According to GW (G₀W₀@PBE), half-Heusler ZrCoBi ([110] axis strained uniaxially by -0.75%) has a theoretical band gap E_g of 1.18 eV. At the GGA-PBE level, PdNiGe₂ [Pmn2₁] (remark: doubtful: it includes the strain energy of another functional's geometry) shows a formation energy per atom of -0.32 eV atom⁻¹. At the GGA-PBE level, WN [I4/mmm] (+2.4% biaxial strain in the (001) plane) shows a N(E) within ~0.2 eV of E_F of 0.535 states/eV per atom and a half-trace of the in-plane stress tensor (compression negative) of 14.85 GPa. According to GGA-PBE, Mg3Fe3As4 [P-43m] (remark: not the ground state; doubtful: it includes the strain energy of another functional's geometry) has a formation energy per atom of 0.01 eV atom⁻¹.